Simulation summary

ScCo2Ag (P4/mmm); r²SCAN; DOS within ~0.4 eV of EF 0.588 states/eV per atom; near-EF spin polarization -47.06 %; highest zone-center phonon frequency of the computed cell 285.4 cm-1; largest single-site spin moment (m_max) 1.474 μB